DFT results

Within DFT-PBEsol, Lu1 N3 Sc2 (P-3m1, No. 164) is found to have an elastic stiffness coefficient c33 of 416.7 GPa, an elastic stiffness coefficient c44 of 160.1 GPa and a Poisson's ratio (Hill) of 0.185.